DFT results

When a 2D form of AuBr is calculated with PBE0@PBE, the theoretical minimum direct band gap is 3.779 eV.
When ZnCdMgO3 (P3m1) ((11-20)-plane biaxial strain: +2%) is calculated with PBE, the theoretical minimum direct band gap is 0.947 eV.
When AlNbHfC (P-3m1) (+3% strain along [0001], no Poisson relaxation) is calculated with PET-MAD-S 1.6 (machine-learned potential), the ΔE vs. the undeformed cell is 9.336 meV per atom and the tension-positive uniaxial stress is 6.026 GPa.
We ran WC on Al2GaNAs2 (P3m1) and found that its ΔEf is -0.38 eV/atom.